Calculations on the Hf_i defect in orthorhombic Al1 Hf1 in Cmcm with r²SCAN + transition-state theory with r²SCAN vibrations (remark: this method missed its lab check on diffusion in compounds; its lowest form is Hf on Al's site plus Al interstitial) yield a log10 Dd ∥ c (defect diffusivity in cm²/s, T = 300 °C) of -14.4. Calculations on the vacancy left by removing one Si atom from the Rh/Si-terminated (101) surface of MnP-type RhSi (surface reconstructed within the as-cleaved cell, lowest-energy structure found) with PBEsol + transition-state theory with r²SCAN vibrations (remark: the same calculation in r2SCAN missed its lab check on pure metals' adatoms; a lower path may exist) yield a log10 of the in-plane defect diffusivity perpendicular to [010] in cm²/s at 300 °C of -24.9, a log10 of the mass-transfer surface diffusivity δs·Ds in cm^3/s across [010] at 100 °C, stoichiometric composition of -60.0, a log10 of the mass-transfer surface diffusivity δs·Ds in cm^3/s across [010] at 300 °C, stoichiometric composition of -41.8 and a log10 of the mass-transfer surface diffusivity δs·Ds in cm^3/s across [010] at 400 °C, stoichiometric composition of -36.8. Calculations on the Al adatom on Al-terminated I4/mmm Al4Ca(101) (ideal cut, lowest-energy termination) with PBEsol + transition-state theory with r²SCAN vibrations (remark: the same calculation in r2SCAN missed its lab check on pure metals' adatoms; this ideal face wouldn't be stable in equilibrium) yield a log10 D of the defect itself, not weighted by its concentration, in cm²/s at 300 °C along [010] of -4.9. Calculations on interstitial Pt in Pt2Si in I4/mmm with PBEsol + transition-state theory with r²SCAN vibrations (remark: the same calculation in r2SCAN missed its lab check on diffusion in compounds) yield a log10 Dd ∥ c (defect diffusivity in cm²/s, T = 300 °C) of -9.7. With PBEsol + transition-state theory with r²SCAN vibrations, we obtain for the V_Al defect in trigonal Al3 Ni2 in P-3m1 (remark: the same calculation in r2SCAN missed its lab check on diffusion in compounds) a log10 D_defect (cm²/s) at 300 °C, in-plane (⊥ c) of -8.1. Calculations on the V_Pd defect in cubic Al1 Pd1 in P2_13 with PBEsol + transition-state theory with r²SCAN vibrations (remark: the same calculation in r2SCAN missed its lab check on diffusion in compounds) yield a log10(D_defect / cm² s⁻¹) at 300 °C of -18.8. Calculations on the Sc adatom on Al/Sc-terminated C15 Al2Sc(110) (unreconstructed surface, lowest-energy termination) with r²SCAN + transition-state theory with r²SCAN vibrations (remark: this method missed its lab check on pure metals' adatoms; its lowest form is Sc on Al's site plus Al adatom; a lower path may exist; no saddle was resolved above the path's highest minimum; the saddle point is unconfirmed; uses lower magnetic states in which it wasn't relaxed; this ideal face wouldn't be stable in equilibrium) yield a log10 of the in-plane defect diffusivity perpendicular to [-110] in cm²/s at 300 °C of -19.8, a log10 of the mass-transfer surface diffusivity δs·Ds in cm^3/s across [-110] at 100 °C, stoichiometric composition of -45.1, a log10 of the mass-transfer surface diffusivity δs·Ds in cm^3/s across [-110] at 300 °C, stoichiometric composition of -32.3 and a log10 of the mass-transfer surface diffusivity δs·Ds in cm^3/s across [-110] at 400 °C, stoichiometric composition of -28.7. With r²SCAN + transition-state theory with r²SCAN vibrations, we obtain for interstitial Lu in LuSi in Cmcm (remark: this method missed its lab check on diffusion in compounds; its lowest form is Lu on Si's site plus Si interstitial) a lg D of the migrating defect in the [100] direction (a axis), D in cm² s⁻¹, 300 °C of -10.6. Calculations on the Si adatom on the Si-terminated (021) surface of C49 HfSi2 (unreconstructed surface) with r²SCAN + transition-state theory with r²SCAN vibrations (remark: this method missed its lab check on pure metals' adatoms; another, rearranged cut of this plane is lower; this ideal face wouldn't be stable in equilibrium) yield a log10 D of the defect itself, not weighted by its concentration, in cm²/s at 300 °C along [100] of -5.1. With PBEsol + transition-state theory with r²SCAN vibrations, we obtain for the aluminum vacancy at the aluminum-terminated (112) face of Al3Hf in the D022 structure (surface reconstructed within the as-cleaved cell, lowest-energy structure found) (remark: the same calculation in r2SCAN missed its lab check on pure metals' adatoms; its lowest form is Hf vacancy plus Hf on Al's site) a log10 D of the defect itself, not weighted by its concentration, in cm²/s at 300 °C along [11-1] of -17.0, a log10 of the surface-layer thickness–diffusivity product for mass transport (δD, cm^3 s^-1), 100 °C, along [11-1], at exact stoichiometry of -46.2, a log10 of the surface-layer thickness–diffusivity product for mass transport (δD, cm^3 s^-1), 300 °C, along [11-1], at exact stoichiometry of -32.8 and a log10 of the surface-layer thickness–diffusivity product for mass transport (δD, cm^3 s^-1), 400 °C, along [11-1], at exact stoichiometry of -29.1. With PBEsol + transition-state theory with r²SCAN vibrations, we obtain for the V_Si defect in tetragonal La1 Si2 in I4_1/amd (remark: the same calculation in r2SCAN missed its lab check on diffusion in compounds) a log10 Dd ∥ c (defect diffusivity in cm²/s, T = 300 °C) of -4.9. With PBEsol + transition-state theory with r²SCAN vibrations, we obtain for interstitial Ni in Ni5Al3 in Cmmm (with the a axis shorter than b) (remark: the same calculation in r2SCAN missed its lab check on diffusion in compounds) a lg D of the migrating defect in the [100] direction (a axis), D in cm² s⁻¹, 300 °C of -6.3. With PBEsol + transition-state theory with r²SCAN vibrations, we obtain for the Ir(331) surface vacancy (fcc) (unreconstructed surface) (remark: the same calculation in r2SCAN missed its lab check on pure metals' adatoms) a log10 D of the defect itself, not weighted by its concentration, in cm²/s at 300 °C along [-110] of -20.0, a log10(δD_s / cm³ s⁻¹) at 100 °C along [-110] of -48.5, a log10(δD_s / cm³ s⁻¹) at 300 °C along [-110] of -34.9 and a log10(δD_s / cm³ s⁻¹) at 400 °C along [-110] of -31.1. With PBEsol + transition-state theory with r²SCAN vibrations, we obtain for substitutional Zr on the Si sublattice paired with a single Si vacancy in orthorhombic Si1 Zr1 in Cmcm (remark: the same calculation in r2SCAN missed its lab check on diffusion in compounds; a lower path may exist) a log10 of the defect diffusion coefficient along the b axis in cm²/s at 300 °C of -39.5. With r²SCAN + transition-state theory with r²SCAN vibrations, we obtain for Ta_ad on Si/Ta-terminated Ta2Si(101) (CuAl2 prototype) (unreconstructed surface, lowest-energy termination) (remark: this method missed its lab check on pure metals' adatoms; its lowest form is Ta on Si's site plus Si adatom; this ideal face wouldn't be stable in equilibrium) a log10 D of the defect itself, not weighted by its concentration, in cm²/s at 300 °C along [-1-11] of -15.0, a log10 of the surface-layer thickness–diffusivity product for mass transport (δD, cm^3 s^-1), 100 °C, along [-1-11], at exact stoichiometry of -36.4, a log10 of the surface-layer thickness–diffusivity product for mass transport (δD, cm^3 s^-1), 300 °C, along [-1-11], at exact stoichiometry of -27.3 and a log10 of the surface-layer thickness–diffusivity product for mass transport (δD, cm^3 s^-1), 400 °C, along [-1-11], at exact stoichiometry of -24.8. Calculations on an adatom of tantalum on the C40 TaSi2(11-20) surface terminated by both silicon and tantalum (unreconstructed surface, lowest-energy termination) with PBEsol + transition-state theory with r²SCAN vibrations (remark: the same calculation in r2SCAN missed its lab check on pure metals' adatoms; a lower path may exist; this ideal face wouldn't be stable in equilibrium) yield a log10 of the in-plane defect diffusivity perpendicular to [001] in cm²/s at 300 °C of -27.1, a log10 of the mass-transfer surface diffusivity δs·Ds in cm^3/s across [001] at 100 °C, stoichiometric composition of -62.7, a log10 of the mass-transfer surface diffusivity δs·Ds in cm^3/s across [001] at 300 °C, stoichiometric composition of -43.9 and a log10 of the mass-transfer surface diffusivity δs·Ds in cm^3/s across [001] at 400 °C, stoichiometric composition of -38.7.